With r2SCAN, we obtain for orthorhombic Mo$_{2}$Si$_{3}$Ti$_{3}$ [Amm2, orthorhombic] a minimum anti-site pair energy of -0.44 eV.
With r2SCAN, we obtain for Fe5Ni6Ge [P4/mmm] (elements: metals) a minimum anti-site pair energy of -0.27 eV.